DFT results

We ran HSE06 on the neutral point defect Va_Ta (11-fold site) in Ni4 P4 Ta5 (space group P-1) (26-atom host supercell, chemical potentials taken from the elemental phases) (remark: doubtful: it includes the strain energy of another functional's geometry) and found that its energy of formation is 2.7 eV. When a sheet of HfTa2Te6 (space group C2/m) (2 layers) is calculated with rVV10, the DOS within ~0.2 eV of EF is 0.628 states/eV per atom. When the (11-20) surface of Ba6Pd2Zn (space group P-31m) (3.9 Å film) is calculated with r2SCAN, the DOS within ~0.2 eV of EF is 1.006 states/eV per atom. When Au1 Rb1 S2 Se1 (space group C2/c) is calculated with r2SCAN, the heat of formation is -0.6 eV atom⁻¹.